Computed values

- Cd<sub>2</sub>Zn<sub>3</sub>S<sub>3</sub>Te<sub>2</sub> (space group R3m, No. 160): PET-OMat-S (machine-learned potential) lowest optical phonon frequency at Γ (imaginary shown as negative) 28.50 1/cm